Computed values

- PdIn$_{5}$ [No. 123], uniaxial strain ∥ [110]: +0.75%: r2SCAN+rVV10 density of states within about 0.2 eV of the Fermi level 0.351 states/eV per atom, energy relative to the unstrained cell 0.239 meV/atom, uniaxial stress, positive in tension 0.373 GPa
- Pb2SnZrO6 [P4/mmm]: DFT-PBEsol mean electron mass 0.28 m_e
- Y$_{2}$Sb$_{2}$Te$_{3}$ [No. 166]: optB88-vdW (remark: doubtful: it includes the strain energy of another functional's geometry) energy of formation -0.27 eV/atom
- Co$_{4}$PdRu$_{3}$ [No. 187]: PBEsol+DMFT (remark: not the ground state) largest lasting moment of a d shell in the paramagnet 0.770 μB, largest instantaneous moment of a d shell 1.652 μB, mass enhancement of the quasiparticles 1.933
- ZrAu$_{6}$Al [No. 123]: EAM (force field) (remark: doubtful: it relaxed to a cell whose proportions differ from the given one's by over 8%) volume 18.2 Å³/atom
- Zr$_{2}$PtPdGa$_{2}$ [No. 187]: DFT-PBEsol energy of formation -0.87 eV/atom
- AgHg2GaSe2S2 [P1]: PET-OMAD-S (machine-learned potential) energy of formation -0.33 eV/atom
- Ag$_{2}$In$_{4}$BiSbTe$_{4}$ [No. 21]: PET-MAD-S 1.6+D3(BJ) (machine-learned potential) volume 34.2 Å³/atom